Computed values

CaMg3S4 in Pm-3m, No. 221 | DFT (PBEsol) | Tr(κL)/3 at 300 K 8.004 W/mK | κl,avg (300 K, no isotope scattering) 8.139 W/mK